DFT results

gas-phase ion-pair formation e⁻ + CrO2Me2 → Cr(O)Me2⁺ + O⁻ + e⁻ / PBE0-D3(BJ)//ωB97X-D3(BJ) (remark: not checked against measurements; the double hybrid and the other functionals disagree) / Eth (thermochemical, 0 K): 11.90 eV
the gas-phase dissociative ionization e⁻ + Ni(acac)2 → Ni(acac)⁺ + acac + 2 e⁻, acac: acetylacetonato / B2GP-PLYP-D3(BJ)//ωB97X-D3(BJ) (remark: not checked against measurements; a ground state's spin is unsure) / Eth (thermochemical, 0 K): 10.96 eV
Br atom elimination from YOBr upon gas-phase electron capture to leave the YO⁻ anion / B2GP-PLYP-D3(BJ)//ωB97X-D3(BJ) (remark: not checked against measurements) / Eth (thermochemical, 0 K): 2.87 eV
the gas-phase dissociative ionization e⁻ + CuF(OH) → Cu(OH) + F⁺ + 2 e⁻ / B2GP-PLYP-D3(BJ)//ωB97X-D3(BJ) (remark: not checked against measurements; the double hybrid and the other functionals disagree) / Eth (thermochemical, 0 K): 20.57 eV